According to DFT-PBE, hexagonal NbV6Ru6B8 (P6/m, #175) has a highest spin moment of any atom of 0.000 μ_B.
At the SCAN level, a two-dimensional crystal of BiSbTe3 (strained +3% along both in-plane axes) shows a CBM depth below vacuum of 4.84 eV.
According to MACE-MPA-0 (machine-learned potential), hcp Cu (uniaxial [11-20] strain of +1%) has an E(ε) − E(0) of 0.440 meV/atom and a σ (uniaxial, tension positive) of 1.141 GPa.
According to PET-OMat-S (machine-learned potential), orthorhombic TaNbW2O8 (Cmm2, #35) (+2% equibiaxial strain in (010)) (remark: doubtful: it relaxed to a cell whose proportions differ from the given one's by over 8%) has an average volume per atom of 13.0 Å^3/atom.
According to PET-OMat-S (machine-learned potential), PbGe7 (Pmm2) has a VRH shear modulus G of 31.54 GPa, a Hill-averaged Young's modulus of 78.06 GPa, an isotropic Poisson ratio (VRH) of 0.238, a speed of sound (longitudinal, polycrystalline) of 4.017 km/s, a polycrystalline transverse sound velocity of 2.356 km/s and a θ_D^el of 262.0 K.
At the DFT-PBEsol level, tetragonal YInN2 (I41/amd, #141) shows a hole eff. mass (directional harmonic avg.) of 0.625 m₀.
At the AM05 level, HfSiC2 (P3m1) (+1% uniaxial strain along [0001]) shows an average volume per atom of 13.0 Å^3/atom.
According to AM05, GaY3N4 (P-43m) has a hole eff. mass (directional harmonic avg.) of 1.425 m₀.